Calculated properties

Crystal & Space group & Functional & V/N [Å^3/atom] \\
\hline
Rb7Li5Cd3Mn2Fe2Se14 & F222 & r²SCAN+rVV10 & 26.0 \\
tetragonal Al8 Fe3 Mo1 & P4/mmm & r2SCAN & 13.4 \\